Calculated properties

## LiIr2NaO6 (space group R3)
MACE-MPA-0 (machine-learned potential) results
remark: without LO-TO splitting
maximum zone-center phonon frequency (no LO-TO splitting): 635 1/cm

## MgPbTe4Zn2 (space group P3m1, No. 156)
PET-MAD-S 1.6 (machine-learned potential) results
remark: without LO-TO splitting
maximum zone-center phonon frequency (no LO-TO splitting): 262 1/cm

## Al3CuNiPdY3 (space group P-6, No. 174)
GGA-PBEsol results
remark: without LO-TO splitting
maximum zone-center phonon frequency (no LO-TO splitting): 288 1/cm

## CrCsO2 (space group Fd-3m, No. 227)
MACE-MPA-0 (machine-learned potential) results
remark: without LO-TO splitting
maximum zone-center phonon frequency (no LO-TO splitting): 555 1/cm

## CuIrS4 (space group Cmmm, No. 65)
SevenNet-l3i5 (machine-learned potential) results
remark: without LO-TO splitting
maximum zone-center phonon frequency (no LO-TO splitting): 471 1/cm

## Ga2AlAs3 (space group I-4m2), -1.2% biaxial strain in the (001) plane
GGA-PBEsol results
remark: without LO-TO splitting
maximum zone-center phonon frequency (no LO-TO splitting): 381 1/cm

## MnP2W (space group P63/mmc, No. 194)
r²SCAN results
remark: doubtful; without LO-TO splitting
maximum zone-center phonon frequency (no LO-TO splitting): 394 1/cm

## O4RuSi (space group Cmmm, No. 65)
PET-OMAD-S (machine-learned potential) results
remark: without LO-TO splitting
maximum zone-center phonon frequency (no LO-TO splitting): 865 1/cm